crystal & space group & functional & remark & energy of mixing from Sn2S3Se and Sn2S3Te in the P-1 structure [meV/atom] \\
\hline
triclinic Sn$_{4}$S$_{6}$TeSe & P1 & r2SCAN meta-GGA & doubtful: it includes the strain energy of another functional's geometry & 5.170 \\